First-principles data

formula	system	functional	remark	result
Si(100)-(2×1), with one NH2 and one H on each dimer, and every NH2 on the same side of the row	band of the symmetric N-H stretch of NH2 bonded to Si (3 modes per cell) at the reacting site before the step N-H* + SiMe3(NMe2) → N-SiMe3* + HNMe2, 1.2 nm² cell	DFT-PBEsol	not checked against measurements; rough, from few k-points	IR intensity per cell summed over both in-plane directions 23 km/mol
low-cristobalite SiO2(101) (single-silanol coverage: 4.9 nm⁻²)	band of the Mo-O stretch of OH bonded to Mo (one mode per cell) at the reacting site after the step O-MoCl4* + H2O + H2O → O-MoCl3(OH)* + HCl + H2O (earlier: MoCl5 binds at O-H and loses Cl as HCl), 1.6 nm² supercell	rev-vdW-DF2	not checked against measurements; the product may have lower forms	IR band intensity per simulation cell (electric field along the surface normal) 10 km/mol